Calculated properties

1. YAuO2 (P63/mmc): PBEsol unit-cell edge length a 3.533 Å, cell length c 11.96 Å, volumetric mass density 8.163 g/cm^3, mean NN distance 2.071 Å, shortest center-to-vertex distance in the Au coordination polyhedron 2.006 Å, distance from gold to the furthest atom in its first coordination sphere 2.006 Å